Calculated properties

| Compound | Space group | Functional | Remark | Result | observed |
|---|---|---|---|---|---|
| Sr2CrCl6 | P21/c | r²SCAN+U+rVV10 | - | distance to the convex hull 1 meV atom⁻¹; crystal density 3.26 g/cc | - |
| tetragonal Sn₂Au₂Ba | I4/mmm, tetragonal | r2SCAN | - | E_f -0.59 eV/atom | - |
| Hf6FeTe2 | P-62m | r2SCAN | - | G 69.4 GPa; E 176 GPa; Poisson's ratio (μ) 0.27; crystal density 12.5 g/cc; inverse volume compressibility 127 GPa; AU 0.18 | - |
| HfNi4Pd | F-43m | r2SCAN | metallic, and in good metals electrons carry most of the heat | B/G ratio 2.08; P-wave velocity VP 5.48 km s⁻¹; sound velocity vT (shear mode) 2.97 km s⁻¹; mean sound speed 3.31 km s⁻¹; Debye temperature 424 K; κph,min 1.2 W/mK | - |
| tetragonal CoTbC | P4₂/mmc, tetragonal | r2SCAN | metallic, and in good metals electrons carry most of the heat | B/G ratio 2.06; P-wave velocity VP 5.22 km s⁻¹; sound velocity vT (shear mode) 2.83 km s⁻¹; mean sound speed 3.16 km s⁻¹; Debye temperature 378 K; κph,min 0.98 W/mK | - |
| monoclinic PuY₂Li₃S₆ | C2/m, monoclinic | r2SCAN | - | E_f -2.05 eV/atom | - |
| tetragonal PrSF | P4/nmm, tetragonal | r²SCAN shifted to the HSE06 gap | - | ordinary index no at 589 nm (E ⊥ c) 2.48; nc(589 nm) 2.26 | refractive index = 2.1 (tetragonal, PbFCl type, least principal value, immersion) |
| rhombohedral Al₃NiZr₂ | R-3m, rhombohedral | r2SCAN | With all its spins parallel, the crystal lies 10 meV per spin above this order in r2SCAN, which is far less than in the model. So its spins don't follow the model, and none of these values can be relied on | mean Zr spin magnetic moment including the spin polarization it induces 0.55 μ_B; mean Ni spin magnetic moment including the spin polarization it induces 0.39 μ_B | - |
| monoclinic InSc₂Na₃O₆ | C2/m, monoclinic | r2SCAN | - | absolute value of the nuclear quadrupole coupling constant of indium 96.9 MHz; In NQR frequency ν_NQR (highest line) 16.2 MHz | - |
| orthorhombic NiFe₆Ge₆ | Immm, orthorhombic | r2SCAN | - | ρλ along the worst axis 44.4 ×10⁻¹⁶ Ω m² | - |
| rhombohedral SrMn₂P₂O₈ | R-3, rhombohedral | r²SCAN+U shifted to the HSE06 gap | - | photon energy at which the direct absorption coefficient reaches 1 μm⁻¹ 6.03 eV; calculated energy difference ΔE (absorption onset minus band gap) 0.33 eV; photon energy at which the direct absorption coefficient reaches 10 μm⁻¹ 6.31 eV; linear absorption coefficient (direct transitions, 589 nm) 0.00 per μm; ideal PCE at 0.5 μm absorber thickness (direct transitions only) 0.0 % | - |
| orthorhombic CrSrLi₂N₃ | Pbca, orthorhombic | r2SCAN | - | mean Li Bader volume 3.3 Å3; mean Sr Bader volume 17.5 Å3; mean Cr Bader volume 8.4 Å3; mean N Bader volume 18.2 Å3 | - |
| monoclinic WTaCe₂N₆ | P2₁/c, monoclinic | r2SCAN | - | volume per atom 12.4 Å3/atom | - |
| orthorhombic AlZn₂Sc | Ama2, orthorhombic | r2SCAN | - | absolute value of the nuclear quadrupole coupling constant of aluminum 7.71 MHz; Al NQR frequency ν_NQR (highest line) 2.29 MHz | - |
| triclinic Ga₁₁Mn₄ | P-1, triclinic | r2SCAN | - | E_f -0.09 eV/atom | - |
| cubic Bi₁₂Ir₄Sr | Im-3, cubic | r²SCAN+rVV10 | - | mean Sr Bader volume 21.1 Å3; mean Ir Bader volume 23.7 Å3; mean Bi Bader volume 29.2 Å3 | - |